Simulation summary

1. Ir (space group Fm-3m), randomly placed Mo atoms on Ir sites, 5.8 per 100 lattice sites: DFT (PBEsol) shortest Mo–Mo distance 2.77 Å, d_min(Mo–Ir) 2.65 Å, shortest Ir–Ir distance 2.66 Å